Computed values

cubic Au3Lu3Sb4 (I-43d), temperature: 600, doping: 19 / r2SCAN's bands with HSE06's correction to the gap (without spin-orbit coupling) / calculated band gap of the band structure used (negative for band overlap) 1.00 eV